formula, space group, case, method, remark, result, measured
15R-SiC, R3m, at 20 GPa, r²SCAN, -, cell length a 3.002 Å; c-axis lattice parameter 36.82 Å; density 3.476 g cm⁻³; mean distance to the closest neighbouring atom 1.838 Å; shortest Si–X distance (X in the first shell) 1.837 Å; maximum first-shell Si–neighbour separation r_max 1.846 Å, "SiC (15R, R3m) at ambient pressure: density 3.21 g/cm³; SiC (15R1 (cchch stacking), R3m) at ambient pressure: a = 3.073, c = 37.7 Å (hexagonal axes)"
Pd5AgSe, P4/mmm, -, PET-OMat-S (machine-learned potential), -, formation energy per atom -0.1 eV per atom, -
BeZnCd4Se6, Cm, on the lattice of BeZnCd4S6, r²SCAN, -, mean distance to the closest neighbouring atom 2.321 Å; average distance from the Se site to its first coordination shell 2.406 Å, -
Zr2Ir3Cd2, R-3m, -, r²SCAN, -, lowest optical phonon frequency at Γ (imaginary shown as negative) 71.39 cm⁻¹, -
Mg3CdZn2O6, P3m1, -, WC, -, V/N 13 Å3/atom, -
Ag2InAlS2Se2, #1, -, rev-vdW-DF2, -, V/N 25 Å3/atom, -
BaSe3, #113, -, PBEsol, without LO-TO splitting, highest phonon wavenumber at q = 0 (without LO–TO splitting) 242 cm⁻¹, -
Mg5S4Te, #119, "(001) biaxial strain, ε = +2.25%", r²SCAN, -, lowest optical phonon frequency at Γ (imaginary shown as negative) 57.59 cm⁻¹, -
PbAgO2, #123, -, r²SCAN, -, V/N 15 Å3/atom, -
CdHgSTe, #8, -, Stillinger-Weber (force field), -, lowest optical phonon frequency at Γ (imaginary shown as negative) 49.22 cm⁻¹, -
RbCdSbBr3Cl3, #1, -, optB88-vdW, doubtful, hole eff. mass (directional harmonic avg.) 3.551 m_0, -
SnPbSi2O8, #65, -, PBEsol, doubtful, "relative permittivity εr (electronic contribution, averaged over directions) 4.970; zero-frequency electronic refractive index (directional average) 2.229", -